Calculated properties

formula; theory; remark; result
Ta(NH)I5 adsorbed on the N termination of epsilon-TaN(10-11); rev-vdW-DF2; "a pose with a barely broken bond is lower; some starts fell apart, so it may be short-lived"; "shortest adsorbate-surface Ta-Ta bond length 3.59 Å; shortest I-Ta distance (adsorbate I, surface Ta) 2.89 Å; shortest N-Ta distance (adsorbate N, surface Ta) 2.20 Å; maximum Ta–I bond distance in the adsorbate 3.15 Å; d(Ta–N) in the adsorbate 1.97 Å; d(Ta–H) in the adsorbate 2.27 Å"
Ta(C2H5)Br4* on Al-terminated Al3Ta(110); rev-vdW-DF2; -; "shortest adsorbate-surface Ta-Ta bond length 3.06 Å; shortest Ta-Al distance (adsorbate Ta, surface Al) 3.14 Å; shortest Br-Al distance (adsorbate Br, surface Al) 2.48 Å; maximum Ta–Br bond distance in the adsorbate 2.69 Å; d(Ta–C) in the adsorbate 2.33 Å; d(C–C) in the adsorbate 1.53 Å"